Calculated properties

Q: What does rev-vdW-DF2//r²SCAN+rVV10 give for the removal of one surface atom as H2O(g) on initially clean bixbyite Y2O3(111) after adsorption of 3.1 HCl/nm² (1.94 nm² slab cell) (remark: not checked against measurements; a rebuilt layer, which a real surface needn't reach; an upper bound)?
A: The removal energy at the easiest site found, with any ligands taken from the surface is 1.77 eV.

Q: What does r²SCAN+rVV10 give for the removal of one surface atom as SiBr4(g) on initially bare Si0.5Ge0.5(100), with buckled dimers (p(2×2)), after adsorbing 6.5 Br per nm² (1.23 nm² slab cell) (remark: not checked against measurements; an upper bound; one random arrangement of the alloy)?
A: The removal energy at the easiest site found, with any ligands taken from the surface is 4.16 eV.

Task: estimate the RPBE//r²SCAN+rVV10 result for the removal of one surface atom as In(g) on bare InP(110) following fluorine adsorption, 10.9 × 10¹⁴ cm⁻² F added (1.47 nm² slab cell) (remark: not checked against measurements; a rebuilt layer, which a real surface needn't reach; an upper bound).
Answer: removal energy at the easiest site found, with any ligands taken from the surface 3.87 eV

Task: estimate the r²SCAN+rVV10 result for the removal of one surface atom as W(g) on W(110) slab, initially bare, with H surface coverage of 3.5 atoms per square nanometre (0.85 nm² slab cell) (remark: not checked against measurements; an upper bound).
Answer: removal energy at the easiest site found, with any ligands taken from the surface 10.31 eV

Q: What does rev-vdW-DF2//r²SCAN+rVV10 give for the removal of one surface atom as AlO(g) on Al(110) slab, initially bare, with O surface coverage of 6.7 atoms per square nanometre (0.90 nm² slab cell) (remark: not checked against measurements; a rebuilt layer, which a real surface needn't reach; an upper bound)?
A: The removal energy at the easiest site found, with any ligands taken from the surface is 6.15 eV.

Task: estimate the r²SCAN+rVV10 result for the removal of one surface atom as LaCl3(g) on rearranged hydroxylated hexagonal La2O3(0001) surface with OH groups, after substitution of Cl for 10.0 OH per nm² (1.20 nm² slab cell) (remark: not checked against measurements; a rebuilt layer, which a real surface needn't reach; an upper bound).
Answer: removal energy at the easiest site found, with any ligands taken from the surface 5.21 eV

Task: estimate the RPBE//r²SCAN+rVV10 result for the removal of one surface atom as Ni(g) on Ni(111) slab, initially bare, with Cl surface coverage of 14.4 atoms per square nanometre (0.62 nm² slab cell) (remark: not checked against measurements; a rebuilt layer, which a real surface needn't reach; an upper bound; its electronic state is in doubt).
Answer: removal energy at the easiest site found, with any ligands taken from the surface 4.21 eV

Task: estimate the RPBE//r²SCAN+rVV10 result for the removal of one surface atom as NH3(g) on NH2/NH-terminated a-Si3N4 with 1.7 HCl/nm² adsorbed (rearranged structure) (1.16 nm² slab cell) (remark: not checked against measurements; a rebuilt layer, which a real surface needn't reach; an upper bound; one patch of a glass that a learned potential made).
Answer: removal energy at the easiest site found, with any ligands taken from the surface 2.11 eV

Task: estimate the HSE06//r²SCAN+rVV10 result for the removal of one surface atom as H2O(g) on initially clean, siloxane-capped alpha-quartz SiO2(0001) after adsorption of 2.8 × 10¹⁴ HCl molecules/cm² (1.44 nm² slab cell) (remark: not checked against measurements; a rebuilt layer, which a real surface needn't reach; an upper bound).
Answer: removal energy at the easiest site found, with any ligands taken from the surface 1.20 eV

Q: What does rev-vdW-DF2//r²SCAN+rVV10 give for the removal of one surface atom as H2O(g) on hydroxylated wurtzite ZnO(0001) with 5.6 bridging OH per nm², after adsorbing 7.4 HCl per nm² (1.08 nm² slab cell) (remark: not checked against measurements; a rebuilt layer, which a real surface needn't reach; an upper bound; the polar slab has an unscreened field)?
A: The removal energy at the easiest site found, with any ligands taken from the surface is 1.05 eV.

Task: estimate the HSE06//r²SCAN+rVV10 result for the removal of one surface atom as H2O(g) on hydroxylated m-HfO2(-111) (2.3 nm⁻² terminal OH, 2.3 nm⁻² bridging OH) with 6.1 nm⁻² adsorbed HF (1.31 nm² slab cell) (remark: not checked against measurements; a rebuilt layer, which a real surface needn't reach; an upper bound).
Answer: removal energy at the easiest site found, with any ligands taken from the surface 0.56 eV

Task: estimate the r²SCAN+rVV10 result for the removal of one surface atom as AlCl3(g) on Al2O3 (amorphous, initially bare) after 2-for-1 substitution of Cl for O at 2.7 O sites per square nanometer (1.11 nm² slab cell) (remark: not checked against measurements; a rebuilt layer, which a real surface needn't reach; an upper bound; one patch of a glass that a learned potential made).
Answer: removal energy at the easiest site found, with any ligands taken from the surface 4.53 eV

Q: What does RPBE//r²SCAN+rVV10 give for the removal of one surface atom as PtH3(g) on initially bare Pt(111), after adsorbing 22.5 H per nm² (0.80 nm² cell) (remark: not checked against measurements; a rebuilt layer, which a real surface needn't reach; an upper bound)?
A: The removal energy at the easiest site found, with any ligands taken from the surface is 2.72 eV.

Task: estimate the rev-vdW-DF2//r²SCAN+rVV10 result for the removal of one surface atom as Ru(g) on bare RuAl(110) following chlorine adsorption, 4.0 × 10¹⁴ cm⁻² Cl added (1.00 nm² slab cell) (remark: not checked against measurements; an upper bound; r2SCAN+rVV10's magnetism here may be an artefact).
Answer: removal energy at the easiest site found, with any ligands taken from the surface 7.38 eV

Q: What does rev-vdW-DF2//r²SCAN+rVV10 give for the removal of one surface atom as TiH(g) on bare TiN(100) following hydrogen adsorption, 16.8 × 10¹⁴ cm⁻² H added (0.71 nm² slab cell) (remark: not checked against measurements; a rebuilt layer, which a real surface needn't reach; an upper bound)?
A: The removal energy at the easiest site found, with any ligands taken from the surface is 7.64 eV.

Task: estimate the HSE06//r²SCAN+rVV10 result for the removal of one surface atom as MgF2(g) on surface formed by adsorbing HF on bare MgO(100) at an areal density of 2.8 nm⁻² (1.41 nm² slab cell) (remark: not checked against measurements; a rebuilt layer, which a real surface needn't reach; an upper bound).
Answer: removal energy at the easiest site found, with any ligands taken from the surface 3.81 eV

Q: What does r²SCAN+rVV10 give for the removal of one surface atom as CuI2(g) on initially bare Cu(111), after adsorbing 13.7 I per nm² (0.66 nm² cell) (remark: not checked against measurements; a rebuilt layer, which a real surface needn't reach; an upper bound; r2SCAN+rVV10's magnetism here may be an artefact)?
A: The removal energy at the easiest site found, with any ligands taken from the surface is 2.45 eV.

Task: estimate the RPBE//r²SCAN+rVV10 result for the removal of one surface atom as Ga(g) on GaAs (110) surface, no adsorbates (1.35 nm² slab cell) (remark: not checked against measurements; an upper bound).
Answer: removal energy at the easiest site found, with any ligands taken from the surface 3.89 eV

Q: What does RPBE//r²SCAN+rVV10 give for the removal of one surface atom as SiCl(g) on initially unpassivated, dimerized silicon (100) in the buckled p(2×2) structure, after adsorbing 3.4 chlorine atoms per nm² (1.18 nm² slab cell) (remark: not checked against measurements; an upper bound)?
A: The removal energy at the easiest site found, with any ligands taken from the surface is 4.95 eV.

Task: estimate the HSE06//r²SCAN+rVV10 result for the removal of one surface atom as ZrBr4(g) on initially bare monoclinic ZrO2 (-111) surface after exchanging 3.0 O nm⁻² for 2 Br apiece (1.33 nm² slab cell) (remark: not checked against measurements; an upper bound).
Answer: removal energy at the easiest site found, with any ligands taken from the surface 4.09 eV

Task: estimate the rev-vdW-DF2//r²SCAN+rVV10 result for the removal of one surface atom as Pd(g) on Pd(111) slab, initially bare, with H surface coverage of 22.9 atoms per square nanometre (0.79 nm² slab cell) (remark: not checked against measurements; an upper bound; its electronic state is in doubt; r2SCAN+rVV10's magnetism here may be an artefact).
Answer: removal energy at the easiest site found, with any ligands taken from the surface 5.24 eV

Q: What does rev-vdW-DF2//r²SCAN+rVV10 give for the removal of one surface atom as TaCl(g) on TaN(100) slab (cubic polymorph), initially bare, with Cl surface coverage of 5.2 atoms per square nanometre (0.77 nm² slab cell) (remark: not checked against measurements; an upper bound; r2SCAN+rVV10's magnetism here may be an artefact; the starting surface has a lower form)?
A: The removal energy at the easiest site found, with any ligands taken from the surface is 8.51 eV.

Q: What does rev-vdW-DF2//r²SCAN+rVV10 give for the removal of one surface atom as H2S(g) on monolayer MoS2 with 8.6 H per nm² adsorbed (1.40 nm² slab cell) (remark: not checked against measurements; a rebuilt layer, which a real surface needn't reach; an upper bound)?
A: The removal energy at the easiest site found, with any ligands taken from the surface is -0.32 eV.

Task: estimate the HSE06//r²SCAN+rVV10 result for the removal of one surface atom as NH3(g) on initially bare AlN(10-10), after adsorbing 4.3 H per nm² (0.93 nm² cell) (remark: not checked against measurements; an upper bound).
Answer: removal energy at the easiest site found, with any ligands taken from the surface 5.72 eV

Q: What does rev-vdW-DF2//r²SCAN+rVV10 give for the removal of one surface atom as MoF3(g) on Mo(110), with half a layer of O in threefold hollows (2×1), after adsorbing 10.7 F per nm² (1.12 nm² cell) (remark: not checked against measurements; a rebuilt layer, which a real surface needn't reach; an upper bound)?
A: The removal energy at the easiest site found, with any ligands taken from the surface is 2.43 eV.

Task: estimate the RPBE//r²SCAN+rVV10 result for the removal of one surface atom as H2O(g) on initially bare rutile TiO2(110) surface at HCl coverage of 5.2 nm⁻² (1.15 nm² slab cell) (remark: not checked against measurements; a rebuilt layer, which a real surface needn't reach; an upper bound; sensitive to the slab's thickness).
Answer: removal energy at the easiest site found, with any ligands taken from the surface 0.32 eV

Q: What does rev-vdW-DF2//r²SCAN+rVV10 give for the removal of one surface atom as H2O(g) on initially clean bixbyite In2O3(111) after adsorption of 10.1 HF/nm² (1.78 nm² slab cell) (remark: not checked against measurements; a rebuilt layer, which a real surface needn't reach; an upper bound)?
A: The removal energy at the easiest site found, with any ligands taken from the surface is 0.91 eV.

Task: estimate the RPBE//r²SCAN+rVV10 result for the removal of one surface atom as NiI2(g) on I-adsorbed NiSi(010) (7.1 atoms/nm² on the bare surface, Pnma setting with b shortest) (1.13 nm² slab cell) (remark: not checked against measurements; a rebuilt layer, which a real surface needn't reach; an upper bound; the starting surface has a lower form).
Answer: removal energy at the easiest site found, with any ligands taken from the surface 2.05 eV

Task: estimate the r²SCAN+rVV10 result for the removal of one surface atom as SnCl4(g) on pristine rutile SnO2(110) after substitution of 2 Cl for each of 2.3 O/nm² (1.29 nm² slab cell) (remark: not checked against measurements; an upper bound; sensitive to the slab's thickness).
Answer: removal energy at the easiest site found, with any ligands taken from the surface 9.14 eV

Q: What does rev-vdW-DF2//r²SCAN+rVV10 give for the removal of one surface atom as RuO4(g) on Ru(0001) slab, initially bare, with O surface coverage of 15.9 atoms per square nanometre (0.76 nm² slab cell) (remark: not checked against measurements; an upper bound)?
A: The removal energy at the easiest site found, with any ligands taken from the surface is 5.54 eV.

Q: What does RPBE//r²SCAN+rVV10 give for the removal of one surface atom as RhO2(g) on Rh(100) slab, initially bare, with O surface coverage of 13.9 atoms per square nanometre (1.15 nm² slab cell) (remark: not checked against measurements; a rebuilt layer, which a real surface needn't reach; an upper bound; r2SCAN+rVV10's magnetism here may be an artefact)?
A: The removal energy at the easiest site found, with any ligands taken from the surface is 2.70 eV.

Q: What does RPBE//r²SCAN+rVV10 give for the removal of one surface atom as CF4(g) on 4H-SiC(0001), with one OH on each top Si atom, after replacing 6.1 OH per nm² by F (0.98 nm² cell) (remark: not checked against measurements; an upper bound; on the hexagonally stacked one of this polytype's two terraces; the starting surface has a lower form)?
A: The removal energy at the easiest site found, with any ligands taken from the surface is 14.29 eV.